Computed values

Pt (space group Fm-3m), Bi_Pt at the unstable stacking fault along the 1/6[11-2] slip path on (111) / PBEsol on r²SCAN geometries (remark: not checked against measurements) / segregation energy (on the site nearest the fault plane, negative if bound): -0.350 eV
amorphous InGaO_x (In/Ga = 1/1), random atom, free of defects / r²SCAN ΔSCF (remark: not checked against measurements; a learned potential made the glass) / core-level Ga 2p binding-energy shift (relative to its element's mean in the defect-free film, mean over 8 sites): 0.05 eV / core-level Ga 2p binding-energy shift (relative to its element's mean in the defect-free film, lowest of 8 sites): -0.33 eV / core-level Ga 2p binding-energy shift (relative to its element's mean in the defect-free film, highest of 8 sites): 0.30 eV / scatter (1σ) of the core-level Ga 2p binding-energy shift (over 8 sites): 0.22 eV / core-level Ga 2p binding-energy shift (relative to its element's mean in the defect-free film, mean over the 5 sites where it's bonded to 4 O): 0.18 eV / core-level Ga 2p binding-energy shift (relative to its element's mean in the defect-free film, mean over the 3 sites where it's bonded to 5 O): -0.17 eV
α-cristobalite SiO2(101) with 2.4 OSiMe3 and 2.4 OH per nm², band of the rock of CH3 bonded to Si (mixed with the antisymmetric Si-C stretch of CH3 bonded to Si; skeletal bend at Si bonded to three C and O; the 2nd highest in wavenumber of 3 such; 8 modes per cell), 1.6 nm² cell / DFT (PBEsol) (remark: not checked against measurements; one of several forms of this termination; rough, from few k-points) / infrared intensity (per cell, summed over both in-plane directions): 270 km/mol
amorphous HfO2 with 6.7×10¹⁴ OH/cm², (cyclopentadienyl)tris(dimethylamido)hafnium adsorbed on a full inhibitor layer of 2,2,6,6-tetramethyl-3,5-heptanedione (enol) (bound by Hthd + OH* → C11H19O2* + H2O; 1.7 per nm²), less one molecule per cell,, 1.19 nm² of surface per supercell / optB88-vdW//r²SCAN+rVV10 (remark: not checked against measurements; one patch of a glass that a learned potential made) / molecular adsorption energy (negative if bound): -1.44 eV
8-formula-unit perovskite SrHfO3 cell containing 2 Al in place of Hf and 1 vacant O site, lowest arrangement found, stress-free, space group Amm2, pseudocubic axes a ≤ b ≤ c / DFT-LDA (remark: not checked against measurements) / lattice constant a: 3.963 Å / lattice constant b: 3.963 Å / lattice constant c: 3.990 Å / volume per formula unit: 62.66 Å³ / mean bond angle at the anions that join octahedra: 159.0 degrees / largest deviation of a cell angle from 90°: 0.1 degrees
isolated rhenium atom on a free-standing hexagonal BN monolayer with a quadruple vacancy, formed by removing one B atom and the three atoms bonded to it / HSE06+rVV10 on r²SCAN+rVV10 geometries (remark: the same calculation in r2SCAN+rVV10 missed its lab check; the path didn't fully converge) / energy relative to an adatom on the pristine sheet (at the transition state for passing through): -3.47 eV
a-InGaZnO4 (low density, 5.24 g/cc), O atom (bonded to 3 In and 1 Zn; 3.38 Å from the defect) at an O vacancy (charge 0; the missing O was bonded to 2 Ga and 1 Zn; nearest metals Ga at 1.5 Å, Ga at 1.6 Å, Zn at 1.9 Å, Zn at 3.1 Å and Ga at 3.7 Å) / LAK on r²SCAN geometries (remark: such values missed their lab check; a learned potential made the glass; the sign means little, as η is near 1) / quadrupole coupling C_Q of ¹⁷O: -2.30 MHz
GaN, hydrogen-vacancy pair (H_i–V_N), total magnetization (μB): 1 for q = +1, 0 for q = 0 / r2SCAN meta-GGA (remark: one charge is never the lowest (negative U); this method missed its lab check) / transition level above valence band (+1/0): 1.50 eV / transition level below conduction band (+1/0): 0.87 eV